Q: What does r²SCAN+SOC give for electrons in Ba3Sc(CO3)F7 (space group Cmcm) (remark: The electrons are so heavy that they may hop rather than move in bands, which the calculation assumes)?
A: The thermopower S with 1e+18 carriers/cm³ at 900 K is -827 uV/K, the thermopower S with 1e+19 carriers/cm³ at 900 K is -629 uV/K, the thermopower S with 1e+20 carriers/cm³ at 900 K is -430 uV/K and the thermopower S with 1e+21 carriers/cm³ at 900 K is -227 uV/K.

Task: estimate the r²SCAN+SOC result for free holes in Hf₂ZrN₄ (space group Cmcm) (remark: The undoped crystal's own electrons and holes change the coefficient by 10 μV/K or more up to 10¹⁸ per cm³ at 300 K, up to 10¹⁹ at 600 K and up to 10²⁰ at 900 K, and the second set's often at heavier doping and lower temperature too. Those values, of which some even have their sign reversed, hang on the gap, and on giving electrons and holes the same relaxation time. r2SCAN usually makes a gap too narrow. HSE06 gives these bands a gap of 0.72 eV).
Answer: thermopower S with 1e+18 carriers/cm³ at 900 K -50 uV/K, thermopower S with 1e+19 carriers/cm³ at 900 K -8 uV/K, thermopower S with 1e+20 carriers/cm³ at 900 K 213 uV/K and thermopower S with 1e+21 carriers/cm³ at 900 K 118 uV/K

Q: What does HSE06+SOC give for electron transport in MgGaAlTe₂Se₂ (space group P1)?
A: The thermopower S with 1e+18 carriers/cm³ at 900 K is -614 uV/K, the thermopower S with 1e+19 carriers/cm³ at 900 K is -417 uV/K, the thermopower S with 1e+20 carriers/cm³ at 900 K is -233 uV/K and the thermopower S with 1e+21 carriers/cm³ at 900 K is -95 uV/K.

Task: estimate the r²SCAN+SOC result for electron transport in Ta₃Ru₅B₂ (space group P4/mbm) (remark: The undoped crystal's own electrons and holes change the coefficient by 10 μV/K or more up to 10²¹ per cm³ at 300 K, up to 10²¹ at 600 K and up to 10²¹ at 900 K, and the second set's often at heavier doping and lower temperature too. Those values hang on the overlap, and on giving electrons and holes the same relaxation time. r2SCAN can close a real gap. HSE06 gives these bands no gap).
Answer: thermopower S with 1e+18 carriers/cm³ at 900 K -7 uV/K, thermopower S with 1e+19 carriers/cm³ at 900 K -7 uV/K, thermopower S with 1e+20 carriers/cm³ at 900 K -8 uV/K and thermopower S with 1e+21 carriers/cm³ at 900 K -11 uV/K